DFT results

HISS gives a Ga dangling bond with two As and one O back-bond near the Al2O3/Ga-terminated GaAs(001) interface (d = 0.7 Å into GaAs, measured from interface 1 (Al2O3 on the upper, cation-terminated (001) face of GaAs)) (remark: one site in one model; the same calculation in HSE06 failed its lab check on Si and SiC) an ε(+1/-1) − E_VBM, GaAs of 1.33 eV.

r2SCAN meta-GGA gives a threefold-coordinated Ga atom with one dangling bond and three As neighbours, near the interface between HfO2 and GaAs(110) (0.9 Å deep in GaAs from interface 2, the bottom (110) face of GaAs in contact with HfO2) (remark: one site in one model; the same calculation in HSE06 failed its lab check on Si and SiC) an ε(+1/0) − E_VBM, GaAs of 0.81 eV.